Computed values

Calculations on wurtzite SiGe (P6_3mc, hexagonal) with MACE-MPA-0 (machine-learned potential) yield a Hill-averaged shear modulus G_H of 46.43 GPa, a polycrystalline Young's modulus (Hill) of 116.0 GPa and a total-energy difference E − E_Pmna of 21.99 meV atom⁻¹.
With PET-OMat-S (machine-learned potential), we obtain for hexagonal Co6MoW (P-6m2, hexagonal) a Hill-averaged shear modulus G_H of 131.6 GPa, a polycrystalline Young's modulus (Hill) of 334.2 GPa, a second-order elastic constant C11 of 432.5 GPa, a second-order elastic constant C12 of 166.0 GPa, a second-order elastic constant C13 of 129.5 GPa and a second-order elastic constant C33 of 461.0 GPa.
With DFT-PBE, we obtain for tetragonal InYN2 (P4/mmm, tetragonal) (at 3 GPa) a Hill-averaged shear modulus G_H of 104.1 GPa, a polycrystalline Young's modulus (Hill) of 257.8 GPa, a second-order elastic constant C11 of 313.8 GPa, a second-order elastic constant C12 of 79.26 GPa, a second-order elastic constant C13 of 100.5 GPa and a second-order elastic constant C33 of 290.8 GPa.
With PET-OMat-S (machine-learned potential), we obtain for tetragonal Al4NPAs2 (P-42m, tetragonal) a Hill-averaged shear modulus G_H of 49.83 GPa, a polycrystalline Young's modulus (Hill) of 125.8 GPa, a second-order elastic constant C11 of 134.7 GPa, a second-order elastic constant C12 of 66.76 GPa, a second-order elastic constant C13 of 65.40 GPa and a second-order elastic constant C33 of 131.9 GPa.
With DFT-PBE, we obtain for trigonal Hg4S2SeTe (P3m1, trigonal) (remark: doubtful) a Hill-averaged shear modulus G_H of 11.16 GPa, a polycrystalline Young's modulus (Hill) of 30.74 GPa, a second-order elastic constant C11 of 56.26 GPa, a second-order elastic constant C12 of 38.84 GPa, a second-order elastic constant C13 of 28.73 GPa and a second-order elastic constant C33 of 71.37 GPa.
With PBE+U, we obtain for Cs2LiFeF6 (P-3m1) a Hill-averaged shear modulus G_H of 9.76 GPa, a polycrystalline Young's modulus (Hill) of 26.04 GPa, a second-order elastic constant C11 of 45.32 GPa, a second-order elastic constant C12 of 20.21 GPa, a second-order elastic constant C13 of 7.61 GPa and a second-order elastic constant C33 of 75.50 GPa.
Calculations on WMoS4 (P-6m2) with DFT (LDA) yield a Hill-averaged shear modulus G_H of 47.52 GPa, a polycrystalline Young's modulus (Hill) of 113.9 GPa, a second-order elastic constant C11 of 254.7 GPa, a second-order elastic constant C12 of 58.61 GPa and a second-order elastic constant C13 of 11.52 GPa.
Calculations on monoclinic V2NbTa5C8 (P2/m, monoclinic) with PET-MAD-S 1.6 (machine-learned potential) yield a Hill-averaged shear modulus G_H of 160.4 GPa, a polycrystalline Young's modulus (Hill) of 395.9 GPa, a Poisson's ratio (Voigt–Reuss–Hill average) of 0.234, a longitudinal acoustic velocity (polycrystalline average) of 6.293 km s⁻¹, a v_t (polycrystal) of 3.708 km s⁻¹ and a θ_D^el of 556.3 K.